Compound & Space group & Functional & Mean W–neighbor distance (7 nearest neighbors) [angstrom] \\
\hline
HfWO$_4$ & P2$_1$ & GGA-PBE & 2.104 \\